DFT-PBEsol run on rhombohedral MgB (R3̄m), (112̄0)-oriented surface, 7.8 Å thin film finished: density of states within about 0.2 eV of the Fermi energy = 0.295 states/eV per atom
DFT-PBEsol run on rhombohedral Cs₅CuAs₂ (R3̄m), (101̄0)-oriented surface, 8.8 Å thin film finished: surface energy γ = 0.25 J/m²
DFT-HSE06 run on triclinic GeBiTe₃ (P1̄), P_Ge defect, 1-in-6 replacement finished: substitutional energy = 0.40 eV
DFT-r2SCAN run on orthorhombic MoP₂ (Cmc2₁), (100)-oriented surface, 4.7 Å thin film finished: average distance from each atom to its closest neighbor = 2.241 Å, extent of the slab's atomic coordinates along the surface normal = 3.200 Å, minimum distance between any two atoms = 2.154 Å
DFT-r2SCAN run on tetragonal ordered Sn₀.₅Ge₀.₀₆₂₅Si₀.₄₃₇₅ (P4̄) finished: a-axis lattice constant = 6.010 Å, lattice parameter c = 12.01 Å
DFT-PBEsol run on TaCo2 (Fd-3m), In substituting for Co, 1 in 16 finished: substitutional energy = 1.62 eV
DFT-PBEsol run on tetragonal Si₂C (I4̄m2), V_Si[0] defect (next to 4 C), simulation box of 54 atoms finished: density of states within about 0.4 eV of the Fermi energy = 0.202 states/eV per atom
DFT-HSE06 run on ScHfN2 (P4/mmm), V substituting for Hf, 1 in 8 finished: density of states within about 0.4 eV of the Fermi energy = 0.139 states/eV per atom, spin polarization near the Fermi level = -7.26 %, net spin magnetic moment per cell = 2.714 Bohr magnetons, largest on-site spin moment = 2.146 Bohr magnetons